- Cu2LaKSb2 (space group No. 164): r²SCAN density 5.59 g/cm3, cohesive energy of the solid 3.65 eV per atom, density of states at the Fermi energy 0.167 per eV per atom
- Mg2LiNaCl6 (space group No. 12): r2SCAN+rVV10 density 2.22 g/cm3, formation energy with respect to competing phases 3 meV atom⁻¹, cohesive energy of the solid 3.61 eV per atom
- GaAs doped to 10^15.5 atoms/cm³ with beryllium and to 10^18.2 atoms/cm³ with nitrogen (grown at 600 °C, anion share 0.5): HSE (33% exact exchange) defect energies with PBEsol corrections in mass action (remark: an upper limit) log10 of the compensating charge concentration in cm⁻³ 12
- ZnIr2Se4 (space group P-3m1): r²SCAN ΔEf -0.3 eV per atom
- Mo2BaAs2 (space group No. 71): r²SCAN density of states at the Fermi energy 0.41 per eV per atom
- 700 °C-grown SnS + 50% SnSe alloy (anion share 1, Na dopant at 10^19 atoms/cm³): VASP (PBEsol with hybrid band edges) (remark: in holes, at the solubility limit) log₁₀(doping limit/cm⁻³) 20.50
- CH3|Ge1Si1|H at −1% strain with 25×10¹² electrons per cm²: VASP (PBE, rigid bands) Stark shift ΔEg 66 meV, applied gate bias 3.87 V, capacitive effective thickness 1.60 nm
- HfRuP (space group P-62m), (11-21) surface: r²SCAN surface energy 1.8 J/m^2
- Pt2ZrAl (space group Fm-3m), (110) surface: r²SCAN surface energy 1.3 J/m^2
- Cs3SbTe4 (space group No. 1): r2SCAN+rVV10 ΔEf -0.8 eV per atom
- AgLiO2 (space group No. 14), (100) surface, alternative termination: r2SCAN+rVV10 (remark: may be polar) surface energy 1.8 J/m^2
- Sr4Zn2SiSb3 (space group Cm): GGA-PBEsol density 4.89 g/cm3, density of states at the Fermi energy 0.45 per eV per atom
- isolated Tl atom in bulk Ir at a temperature of 720 °C: GGA-PBEsol E_bind(sol–vac) 0.615 eV, relaxation volume per solute atom 6.06 Å³, hopping attempt frequency 1.98 THz
- P impurity in strained Si(001) under Sb (ε = +2.2%, Δμ_Sb = −0.44 eV): our DFT code (r2SCAN) surface free energy 0.731 J/m^2, threshold chemical potential for clearing -1.13 eV, average surface stress 0.0290 N/m, distance from a phase boundary 0.66 eV
- CuI:Zn (N_Zn = 10^17 cm⁻³, T_growth = 350 °C, anion share = 0.77): HSE (33% exact exchange) with PBEsol spin-orbit shift acceptor ionization energy 0.150 eV
- CdPbSb2P12 (space group Pnma): r²SCAN net magnetic moment μ 0.0 μB/atom